crystal & case & theory & remark & result \\
\hline
isolated neutral B–Co diatomic system & collision: head-on, energy: CM frame, electronic state: lowest found & scalar-relativistic Hartree-Fock & not checked against measurements & distance of closest approach at 10 eV 1.150 Å; distance of closest approach at 30 eV 0.907 Å; distance of closest approach at 100 eV 0.684 Å; distance of closest approach at 300 eV 0.4994 Å; distance of closest approach at 1000 eV 0.3151 Å; distance of closest approach at 3000 eV 0.194 Å \\
isolated neutral B–Br diatomic system & collision: head-on, energy: CM frame, electronic state: lowest found & scalar-relativistic MP2 & not checked against measurements & distance of closest approach at 1000 eV 0.3589 Å; distance of closest approach at 3000 eV 0.2143 Å \\
isolated neutral F–Sb diatomic system & collision: head-on, energy: CM frame, electronic state: lowest found & scalar-relativistic Hartree-Fock & not checked against measurements & distance of closest approach at 1000 eV 0.4866 Å; distance of closest approach at 3000 eV 0.3175 Å \\
isolated neutral Se–Rh diatomic system & collision: head-on, energy: CM frame, electronic state: lowest found & scalar-relativistic LDA & not checked against measurements & distance of closest approach at 1000 eV 0.635 Å; distance of closest approach at 3000 eV 0.4586 Å \\
isolated neutral Nb–Ba diatomic system & collision: head-on, energy: CM frame, electronic state: lowest found & scalar-relativistic LDA & not checked against measurements & distance of closest approach at 1000 eV 0.709 Å; distance of closest approach at 3000 eV 0.509 Å \\
isolated neutral H–Si diatomic system & collision: head-on, energy: CM frame, electronic state: lowest found & scalar-relativistic CCSD(T) & not checked against measurements & distance of closest approach at 1 eV 1.031 Å; distance of closest approach at 3 eV 0.963 Å; distance of closest approach at 10 eV 0.821 Å; distance of closest approach at 30 eV 0.629 Å; distance of closest approach at 100 eV 0.3839 Å; distance of closest approach at 300 eV 0.2196 Å \\
isolated neutral B–Ba diatomic system & collision: head-on, energy: CM frame, electronic state: lowest found & scalar-relativistic Hartree-Fock & not checked against measurements & distance of closest approach at 1 eV 2.022 Å; distance of closest approach at 3 eV 1.814 Å; distance of closest approach at 10 eV 1.493 Å; distance of closest approach at 30 eV 1.202 Å; distance of closest approach at 100 eV 0.900 Å; distance of closest approach at 300 eV 0.640 Å \\
an isolated pair of neutral Sc and Ti atoms & lowest electronic state found, head-on collision, by centre-of-mass energy & scalar-relativistic MP2 & not checked against measurements & distance of closest approach at 30 eV 1.182 Å; distance of closest approach at 100 eV 0.923 Å; distance of closest approach at 300 eV 0.703 Å; distance of closest approach at 1000 eV 0.486 Å; distance of closest approach at 3000 eV 0.3247 Å \\
isolated neutral Ca–Ba diatomic system & collision: head-on, energy: CM frame, electronic state: lowest found & scalar-relativistic r2SCAN & not checked against measurements & distance of closest approach at 3000 eV 0.4218 Å \\
isolated neutral Li–Tl diatomic system & collision: head-on, energy: CM frame, electronic state: lowest found & scalar-relativistic MP2 & not checked against measurements & distance of closest approach at 300 eV 0.561 Å; distance of closest approach at 1000 eV 0.3645 Å \\
isolated neutral Cr–Ta diatomic system & collision: head-on, energy: CM frame, electronic state: lowest found & scalar-relativistic MP2 & not checked against measurements & distance of closest approach at 300 eV 0.829 Å; distance of closest approach at 1000 eV 0.625 Å; distance of closest approach at 3000 eV 0.4517 Å \\
isolated neutral Si–Hf diatomic system & collision: head-on, energy: CM frame, electronic state: lowest found & scalar-relativistic Hartree-Fock & not checked against measurements; lacks spin-orbit coupling, which matters here & distance of closest approach at 1 eV 2.001 Å; distance of closest approach at 3 eV 1.844 Å; distance of closest approach at 10 eV 1.596 Å; distance of closest approach at 30 eV 1.331 Å; distance of closest approach at 100 eV 1.046 Å \\
isolated neutral Mn–Pd diatomic system & collision: head-on, energy: CM frame, electronic state: lowest found & scalar-relativistic LDA & not checked against measurements & distance of closest approach at 1 eV 1.681 Å; distance of closest approach at 3 eV 1.613 Å; distance of closest approach at 10 eV 1.467 Å; distance of closest approach at 30 eV 1.262 Å; distance of closest approach at 100 eV 1.023 Å; distance of closest approach at 300 eV 0.807 Å \\
isolated neutral Ne–Nb diatomic system & collision: head-on, energy: CM frame, electronic state: lowest found & scalar-relativistic ωB97M-V & not checked against measurements & distance of closest approach at 1 eV 1.963 Å; distance of closest approach at 3 eV 1.730 Å; distance of closest approach at 10 eV 1.459 Å; distance of closest approach at 30 eV 1.198 Å; distance of closest approach at 100 eV 0.903 Å; distance of closest approach at 300 eV 0.680 Å \\
isolated neutral C–Pt diatomic system & collision: head-on, energy: CM frame, electronic state: lowest found & scalar-relativistic r2SCAN & not checked against measurements; lacks spin-orbit coupling, which matters here & distance of closest approach at 1 eV 1.281 Å; distance of closest approach at 3 eV 1.249 Å; distance of closest approach at 10 eV 1.166 Å; distance of closest approach at 30 eV 1.032 Å; distance of closest approach at 100 eV 0.840 Å \\
isolated neutral Mo–W diatomic system & collision: head-on, energy: CM frame, electronic state: lowest found & scalar-relativistic Hartree-Fock & not checked against measurements & distance of closest approach at 300 eV 0.941 Å; distance of closest approach at 1000 eV 0.711 Å; distance of closest approach at 3000 eV 0.523 Å \\
an isolated pair of neutral Mn and Ru atoms & lowest electronic state found, head-on collision, by centre-of-mass energy & scalar-relativistic MP2 & not checked against measurements; far from CCSD(T), as second order isn't enough & distance of closest approach at 30 eV 1.200 Å \\
isolated neutral In–Te diatomic system & collision: head-on, energy: CM frame, electronic state: lowest found & scalar-relativistic MP2 & not checked against measurements & distance of closest approach at 1 eV 2.012 Å; distance of closest approach at 3 eV 1.923 Å; distance of closest approach at 10 eV 1.745 Å; distance of closest approach at 30 eV 1.517 Å; distance of closest approach at 100 eV 1.240 Å; distance of closest approach at 300 eV 0.996 Å \\
isolated neutral Mg–Ir diatomic system & collision: head-on, energy: CM frame, electronic state: lowest found & scalar-relativistic CCSD(T) & not checked against measurements; lacks spin-orbit coupling, which matters here & distance of closest approach at 10 eV 1.540 Å; distance of closest approach at 30 eV 1.288 Å; distance of closest approach at 100 eV 1.017 Å \\
isolated neutral He–Cd diatomic system & collision: head-on, energy: CM frame, electronic state: lowest found & scalar-relativistic PBE0 & not checked against measurements & distance of closest approach at 1 eV 1.944 Å; distance of closest approach at 3 eV 1.554 Å; distance of closest approach at 10 eV 1.199 Å; distance of closest approach at 30 eV 0.924 Å; distance of closest approach at 100 eV 0.649 Å; distance of closest approach at 300 eV 0.4485 Å \\
isolated neutral W–Ir diatomic system & collision: head-on, energy: CM frame, electronic state: lowest found & scalar-relativistic PBE0 & not checked against measurements & distance of closest approach at 300 eV 0.990 Å; distance of closest approach at 1000 eV 0.765 Å; distance of closest approach at 3000 eV 0.582 Å \\
isolated neutral Br–Rb diatomic system & collision: head-on, energy: CM frame, electronic state: lowest found & scalar-relativistic r2SCAN & not checked against measurements & distance of closest approach at 1000 eV 0.622 Å; distance of closest approach at 3000 eV 0.4384 Å \\
an isolated pair of neutral K and Hf atoms & lowest electronic state found, head-on collision, by centre-of-mass energy & scalar-relativistic CCSD(T) & not checked against measurements; lacks spin-orbit coupling, which matters here & distance of closest approach at 1 eV 2.472 Å; distance of closest approach at 3 eV 2.095 Å; distance of closest approach at 10 eV 1.724 Å; distance of closest approach at 30 eV 1.412 Å; distance of closest approach at 100 eV 1.089 Å \\
isolated neutral As–Cd diatomic system & collision: head-on, energy: CM frame, electronic state: lowest found & scalar-relativistic CCSD(T) & not checked against measurements & distance of closest approach at 1 eV 2.169 Å; distance of closest approach at 3 eV 1.928 Å; distance of closest approach at 10 eV 1.656 Å; distance of closest approach at 30 eV 1.397 Å; distance of closest approach at 100 eV 1.124 Å; distance of closest approach at 300 eV 0.894 Å \\